First-principles data

## clean Ge(111)-(2×2) adatom reconstruction, reaction SiH3CH3(g) → SiH2CH3* + H* (dissociative adsorption; SiH2CH3 goes to the Ge rest atom and H to the Ge adatom) at an adatom and the nearest rest atom (bare Ge and bare Ge), 1.66 nm² simulation cell
r2SCAN+rVV10 results
Si-Ge bond length of the newly formed bond in the product: 2.39 angstrom
H-Ge bond length of the newly formed bond in the product: 1.55 angstrom

## otherwise H-covered Si(110), reaction SiHCl(g) → SiHCl* (addition to dangling bonds; the Si atom bridges the two sites) at two bonded surface atoms (bare Ge and bare Ge), 1.25 nm² cell
r2SCAN+rVV10 results
length of the shorter of the two newly formed Si–Ge bonds in the product: 2.35 angstrom
interatomic distance of the longer of the two new Si-Ge bonds after the reaction: 2.35 angstrom

## clean Si0.75Ge0.25(001)-2×1, strained to the lattice of Si (−1.0%), reaction SiH3CH3(g) → SiH2CH3* + H* (dissociative adsorption) at the two atoms of one dimer (bare Ge and bare Ge), 2.36 nm² cell
r2SCAN+rVV10 results
remark: one random arrangement of the alloy
Si-Ge bond length of the newly formed bond in the product: 2.38 angstrom
H-Ge bond length of the newly formed bond in the product: 1.54 angstrom

## clean Ge0.875Sn0.125(001)-(2×1) surface of a layer commensurate with the germanium lattice (−1.9% in-plane strain), reaction SiH4(g) → SiH3* + H* (dissociative adsorption) at the two atoms of one dimer (bare Ge and bare Ge), 2.56 nm² simulation cell
r2SCAN+rVV10 results
remark: one random arrangement of the alloy
Si-Ge bond length of the newly formed bond in the product: 2.37 angstrom
H-Ge bond length of the newly formed bond in the product: 1.54 angstrom